First-principles data

rVV10 gives Nb₂PdS₆ (C2/m, #12) an enthalpy of formation of -0.9 eV atom⁻¹.